compound, case, theory, remark, result
"antipolar o-HfO2 (001) film (Pbca, freestanding, 6 cation layers thick)", "orientation referred to a 10.0 Å × 5.2 Å × 5.0 Å cell, in-plane strain εxx = εyy = -1.5%, uncovered faces", r²SCAN+rVV10, not checked against measurements; it may have no barrier to the lower form; only metastable, "surface formation energy (mean of both faces, relative to the equally strained crystal) 2.26 J/m²; energy difference ΔE relative to the undeformed monoclinic (P21/c) bulk crystal 643.2 meV per cation; energy relative to the most stable structure found for this film 41 meV per cation; magnitude of the vacuum-level step across the film 0.00 eV"
polar o-phase (Pca21) Hf0.5Zr0.5O2 (010) film with 2 layers of metal ions and vacuum on both sides, "spontaneous polarization along c, Hf/Zr/Hf/Zr plane sequence, bare slab", one-shot HSE06 on r²SCAN+rVV10 orbitals and geometries, not checked against measurements; it may have no barrier to the lower form; only metastable, surface formation energy (mean of both faces) 1.66 J/m²
a free-standing (101) film of 5 cation layers cut from non-polar orthorhombic (Pbcn) ZrO2, "indexed on a 5.0 × 5.6 × 5.2 Å cell, bare", LDA on r²SCAN+rVV10 geometries, not checked against measurements; the Pbcn crystal isn't quite a minimum; it may have no barrier to the lower form; only metastable, surface formation energy (mean of both faces) 1.66 J/m²; magnitude of the vacuum-level step across the film 0.34 eV